Calculated properties

| Crystal | Case | Theory | Remark | Result |
|---|---|---|---|---|
| H adatom on the Mo(110) surface with an initial H areal density of 11.4 nm⁻² | simulation cell of 1.75 nm² in the surface plane | rev-vdW-DF2 | this method missed its lab check on clean surfaces | ΔEf (vs. H₂(g)) -0.73 eV |
| Cl on O's site in amorphous In-Zn oxide (In:Zn = 5:1) | at an O site originally bonded to Zn at 2.04 Å, In at 2.27 Å, In at 2.32 Å, In at 2.43 Å, In at 2.53 Å, Fermi level at the conduction band minimum, against ½Cl2 and ½O2 | HISS | a learned potential made the glass; not checked against measurements; one site in one model | energy required to form the defect in charge state +1 1.23 eV; energy required to form the defect in charge state -1 2.90 eV |